Calculated properties

r2SCAN shifted to the HSE06 gap + SOC gives Pb2GeI6 (R-3m) a refractive index at 589 nm (across c) of 3.09 and a refractive index at 589 nm (along c) of 2.88.